Simulation summary

Within DFT-r2SCAN, a neutral Fe vacancy in MnFePd6 [Fm-3m] (32-atom cell, from the pure elements) (remark: doubtful: it includes the strain energy of another functional's geometry) is found to have a formation energy E_f of 2.0 eV.

Within DFT-PBEsol, TiTa2VO8 [P2/m] (remark: doubtful: the cell and its end members may not have kept one structure) is found to have a formation energy referenced to the P2/m phases of TiV3O8 and TiTa3O8 of -64.29 meV/atom.

orthorhombic AgCu2Sn [Cmcm] was studied in DFT-r2SCAN, where its electronic density of states near the Fermi level (within about 0.4 eV) equals 0.266 states/eV per atom.

trigonal Ga3PAsSb [P3m1] was studied in DFT (LDA), where its electronic density of states near the Fermi level (within about 0.4 eV) equals 0.052 states/eV per atom.

Within HSE06@PBE, the (0 1 0) surface of monoclinic ordered CdS0.25Se0.75 [Cm] (slab thickness = 6.5 Å) is found to have an electron affinity (EA) of 3.9 eV.

Within DFT-PBE, the (11-20) surface of trigonal MgZn2Te3 [P3m1] (slab thickness = 6.7 Å) is found to have a calculated smallest direct gap of 1.962 eV.

PbSi3C3Sn [Pm] was studied in DFT-r2SCAN, where its density equals 5.950 g/cm³, its mean nearest-neighbor separation equals 2.007 angstrom, its unit-cell parameter a equals 5.763 angstrom, its b-axis lattice constant equals 3.227 angstrom, its length of lattice vector c equals 13.47 angstrom and its lattice parameter β (conventional cell) equals 96.05 °.

Within HSE03, a 2D slab of BiSbTe3 is found to have an electron affinity (EA) of 4.5 eV.